DFT results

[Eliashberg theory (on r2SCAN's linear response, with PBEsol's spin-orbit correction)] dihafnium selenide (Hf₂Se) (space group P6₃/mmc, no. 194): Sommerfeld constant from r2SCAN with any spin-orbit coupling correction included = 3.13 mJ/(mol K²), Tc (anisotropic Eliashberg, r2SCAN, any SOC correction included) = 0.0 K, r2SCAN electron-phonon coupling constant λ including any spin-orbit correction = 0.24, isotropic Eliashberg Tc (r2SCAN, SOC-corrected where applicable) = 0.0 K, product λ⟨ω²⟩ of EPC constant and mean square phonon frequency = 47.1 meV², r2SCAN logarithmically averaged phonon energy ħω_log, with the spin-orbit coupling correction if any = 12.2 meV
[r2SCAN with the coupling to phonons] titanium aluminum carbide (Ti₄AlC₃) (space group P6₃/mmc, no. 194): Sommerfeld constant from r2SCAN with any spin-orbit coupling correction included = 4.74 mJ/(mol K²)